## HfO2 in Pca21, F on O's site next to Sr on Hf's site, charge 0, spin 1/2, on the O site with 3 Hf at a mean 2.10 Å, about C1 symmetry, nucleus: O with 1 O at 2.07 Å and 4 Hf at 2.17 to 2.33 Å, 2.07 Å from the atom with the most spin
DFT-HSE06 results
remark: this charge is never the stable one; the electron may be partly the host's own
isotropic part of the ¹⁷O hyperfine tensor: -77.4 MHz
anisotropic ¹⁷O hyperfine coupling constant b (A∥ = a + 2b): -59.0 MHz
e²qQ/h for ¹⁷O: -5.49 MHz
asymmetry parameter of the electric-field-gradient (EFG) tensor: 0.31
∫(ρ↑ − ρ↓) dV over the atom's Voronoi cell: 0.356 electrons
s-orbital spin population in the atom's PAW sphere: 0.012 electrons

## bare Al(111), surface Al atom (bonded to 6 Al, and to N of the adsorbate; 0.6 Å above the adsorbate-free surface's top heavy atom; one of 2 alike) beside intact adsorbed Zr(NMe2)4, coverage 0.91 per nm²
r2SCAN+rVV10 results
smallest bonded Al–Al distance: 2.84 Å
longest Al–Al bond length: 2.91 Å
r(Al_surf–N_ads): 1.97 Å

## adsorbate-free Ti(0001), Mo atom (in C4MoO4; bonded to 4 C, and to 2 Ti of the surface) of reacted Mo(CO)6 (split into C4MoO4 (on Ti), C (on Ti), O (on Ti) and CO (on Ti)), surface concentration Γ = 0.84 nm⁻²
RPBE ΔSCF on r2SCAN+rVV10 geometries results
remark: not checked against measurements; other products may be lower; less sure for a transition metal in a compound
Mo 3d5/2 core-level shift vs. Mo bonded to 6 C in gaseous molybdenum hexacarbonyl (adsorbate-free surface work function added): -2.59 eV

## monoclinic gallia, V_O-Zn_Ga associate, charge +1, on the O site with 3 Ga at 1.84 to 1.94 Å and the Ga site with 4 O at 1.84 to 1.87 Å, atom: Zn with 3 O at 1.84 to 1.86 Å, part of the defect
r2SCAN ΔSCF results
remark: such values missed their lab check, which had only other elements
Zn 2p BE shift referenced to the zinc-on-gallium defect with charge -1: 1.69 eV
initial-state contribution to the Zn 2p core-level shift relative to substitutional Zn on the Ga site in charge state -1: 2.16 eV
final-state contribution to the Zn 2p core-level shift relative to Zn on the Ga site in charge state -1: -0.47 eV